IrPtAg₂Cu₆ (Pm) by DFT (LDA) (remark: doubtful) → energy of mixing from PtAgCu3 and IrAgCu3 in the R3m structure 3.422 meV/atom